Crystal, Symmetry, System, Method, Remark, Result
La3AsS3, "P2_1/m, No. 11", uniaxial strain ε = +0.8% along [001], hybrid DFT (HSE06), -, calculated direct band gap 0.826 eV; elastic strain energy 0.434 meV/atom; uniaxial normal stress (compression negative) 0.599 GPa
Cs2PdTeO6, "P-3m1, No. 164", -, DFT (PBEsol), -, CBM effective mass 4.33 m0
C14H10P2, P21/c, -, r2SCAN+D3(BJ), -, ρ 1.390 g/cc; avg. NN distance rNN 1.205 Å; a 11.63 Å; lattice parameter b 6.549 Å; cell parameter along the c axis 7.826 Å; lattice parameter β (conventional cell) 105.8 degrees
wolframite indium tantalate, -, uniaxial strain ε = -2% along [100], LAK, -, elastic strain energy 2.518 meV/atom; uniaxial normal stress (compression negative) -2.936 GPa
CdBe7S5Se3, "P3m1, No. 156", -, hybrid DFT (HSE06), -, strong-absorption edge at α = 10 × 10⁴ cm⁻¹ 5.202 eV; R at 589 nm 16.34 %; n(589 nm) 2.357; k at 589 nm 0.000; n(193 nm) 3.589; k at 193 nm 0.719
Mn3IrRhSe8, "Cm, No. 8", 2 GPa, vdW-DF, not the ground state, electronic density of states near the Fermi level (within about 0.4 eV) 0.539 states/eV per atom; DOS spin polarization near EF 10.67 %; largest atomic spin magnetic moment 3.731 μB
Ag4CdHgBr8, "Amm2, No. 38", -, DFT (r2SCAN), -, calculated direct band gap 1.612 eV
Cu3Ag, I4/mmm, on the lattice of Cu3In, DFT (PBEsol), doubtful, mean Fermi velocity ⟨vF⟩ 10.83 10⁵ m/s
SrCuAs, "I4_1md, No. 109", -, PET-OMat-S (machine-learned potential), -, bulk modulus K 55 GPa
K2PtC6N6, "P-31m, No. 162", -, DFT (r2SCAN), -, calculated VBM–CBM gap 6.0 eV
Ag4Cd2SnGeS8, "Pm, No. 6", 4.5 GPa, PET-MAD-S 1.6 (machine-learned potential), -, volume per atom 22 Å³/atom
Zr6VSb2, "P-62m, No. 189", -, PET-OMat-S (machine-learned potential), -, lowest zone-center optical phonon frequency (negative if imaginary) 68.75 1/cm
Cu2HgGeSe2Te2, "Amm2, No. 38", "[100] axis strained by +3.6%, remaining dimensions unchanged", DFT (PBEsol), -, elastic strain energy 8.577 meV/atom; uniaxial normal stress (compression negative) 3.037 GPa
InNi3Sn3, "Cm, No. 8", -, DFT (r2SCAN), -, calculated VBM–CBM gap 0.0 eV
ordered Ba0.75Ca0.25S, "Pmma, No. 51", -, optB88-vdW, doubtful: it includes the strain energy of another functional's geometry, energy relative to the P4/mmm ordering -2.314 meV/atom
La4SSe5, Immm, -, hybrid DFT (HSE06), -, calculated direct band gap 1.476 eV
Mn2Ir4GaAl, P4/mmm, -, r2SCAN+rVV10, -, electronic density of states near the Fermi level (within about 0.2 eV) 0.557 states/eV per atom; DOS spin polarization near EF 87.99 %; isotropic shear modulus μ (Hill approximation) 114.5 GPa; Hill-averaged Young's modulus 297.5 GPa; elastic constant C11 425.1 GPa; elastic constant C12 117.9 GPa
Lu2ScAlO6, "C2/m, No. 12", -, rev-vdW-DF2, doubtful: it includes the strain energy of another functional's geometry, heat of formation -3.6 eV per atom
MgZn2HgTe4, "I-4, No. 82", -, PET-MAD-S 1.6+D3(BJ) (machine-learned potential), -, volume per atom 31 Å³/atom
MgY2Zn2Cd2, P-1, -, WC, -, calculated VBM–CBM gap 0.0 eV
Ca2AlGaN2, "I-4m2, No. 119", -, DFT (r2SCAN), -, heat of formation -0.9 eV per atom
CoNi4Ag3, "Cmmm, No. 65", -, TASK, -, electronic density of states near the Fermi level (within about 0.2 eV) 0.851 states/eV per atom; DOS spin polarization near EF -71.62 %; largest atomic spin magnetic moment 2.224 μB
P3Cl14Br, I4/m, -, rSCAN, -, calculated direct band gap 2.136 eV
ordered AsSe1.5S0.5, "Cm, No. 8", -, r2SCAN+D3(BJ), -, volume per atom 24 Å³/atom
Ti2Rh, I4/mmm, +1.5% uniaxial strain along [001], DFT (PBEsol), -, volume per atom 15 Å³/atom
Zr2TaNbGe2, Immm, -, PET-OMAD-S (machine-learned potential), -, lowest zone-center optical phonon frequency (negative if imaginary) 108.6 1/cm
MgCoFe2B, "P4/mmm, No. 123", -, DFT (PBEsol), -, lowest zone-center optical phonon frequency (negative if imaginary) 52.91 1/cm
Nb2CoCu, "I4/mmm, No. 139", uniaxial strain ε = +3% along [110], DFT (r2SCAN), -, a 3.883 Å; cell parameter along the c axis 15.46 Å; ρ 8.790 g/cc; avg. NN distance rNN 2.573 Å; minimum distance from Nb to its nearest neighbors 2.499 Å; first-shell Nb bond distance (max.) 3.003 Å
Rh5Co, "P-3m1, No. 164", -, DFT (PBEsol), -, electronic density of states near the Fermi level (within about 0.2 eV) 1.281 states/eV per atom; DOS spin polarization near EF -6.80 %; largest atomic spin magnetic moment 1.676 μB
stannite Cu2CdSiTe4, "I-42m, No. 121", (110)-plane biaxial strain: +2.4%, DFT (PBEsol), -, elastic strain energy 9.380 meV/atom; average in-plane stress (tensile positive) 2.287 GPa
AlW5, "C2/m, No. 12", -, HSE12s, -, calculated VBM–CBM gap 0.0 eV
C6HI2N3O6, "C2, No. 5", -, DFT-LDA, doubtful: it includes the strain energy of another functional's geometry, heat of formation -0.2 eV per atom